Crystal	Space group	Case	Method	Remark	⁸⁹Y principal hyperfine coupling constant (smallest in magnitude) [MHz]	⁸⁹Y HFC principal value (middle in magnitude) [MHz]	⁸⁹Y hyperfine A-tensor eigenvalue of largest magnitude [MHz]
cubic yttria	-	N-vacancy pair (N_O–V_Y), charge -1, spin 1/2, on the Y site with 6 O at a mean 2.28 Å, about C1 symmetry, nucleus: Y with 5 O at 2.21 to 2.34 Å and 1 N at 2.55 Å, 2.55 Å from the atom with the most spin	HSE06 hybrid DFT	this charge is never the stable one; the isotropic part lacks core polarization	4.99	6.03	6.51
alpha-Al2O3	R-3c	Y on Al's site next to interstitial O, charge -1, spin 1/2, about C1 symmetry, nucleus: Y with 7 O at 2.09 to 2.30 Å, part of the defect, 3.87 Å from the atom with the most spin	HSE06 hybrid DFT	this charge is never the stable one; the isotropic part lacks core polarization	-7.04	-7.39	-13.9
hexagonal La2O3	P-3m1	Y on La's site next to Y on La's site, charge +1, spin 1/2, about Cs symmetry, nucleus: Y with 7 O at 2.22 to 2.89 Å, part of the defect, 2.56 Å from the atom with the most spin, mean of 2 alike	HSE06 hybrid DFT	the isotropic part lacks core polarization	8.89	9.13	10.0
wurtzite aluminum nitride	P63mc	B-Y pair (B_Al–Y_Al), charge +1, spin 1/2, about Cs symmetry, nucleus: Y with 5 N at 2.15 to 2.96 Å, part of the defect, 2.96 Å from the atom with the most spin	HSE06 hybrid DFT	the isotropic part lacks core polarization	0.28	1.65	1.70